Computed values

rhombohedral Hf2Ti2C3N (R3m) by PBE → formation energy -1.1 eV/atom
IrO2 (P42/mnm) by PBEsol → formation energy -0.9 eV/atom [measured: formation enthalpy = -249.4 kJ/mol]
monoclinic NbMo2GeSi5 (Cm) by MACE-MPA-0 (machine-learned potential) → formation energy -0.4 eV/atom
Sc3Ga2N5 (I4/mmm) by PBE (remark: doubtful: it includes the strain energy of another functional's geometry) → formation energy -1.1 eV/atom
rhombohedral SrHfNi2Sb2 (R3m) by PBEsol → formation energy -0.7 eV/atom
orthorhombic InLi7O4 (Pmmm) by SevenNet-l3i5 (machine-learned potential) → formation energy -1.4 eV/atom
YSc2GaN4 (C2/m) by r2SCAN (remark: doubtful: it includes the strain energy of another functional's geometry) → formation energy -1.6 eV/atom
trigonal Ga3NP2 (P3m1) by PET-MAD-S 1.6 (machine-learned potential) → formation energy -0.3 eV/atom